DFT results

Compound; Space group; System; Method; Remark; Average DOS within approximately ±0.4 eV of the Fermi level [states/eV per atom]
hexagonal Ag6CaGa4; P-6m2; Pb on the Ag site (10-fold site), sublattice concentration 1/18; DFT-LDA; -; 0.336
hexagonal IrSrZn2; P63/mmc; Au on the Zn site, sublattice concentration 1/16; HSE06 hybrid DFT; doubtful: the cells may differ in a second way, such as a distortion that only some of them made, so their differences needn't come from the stated change; 0.411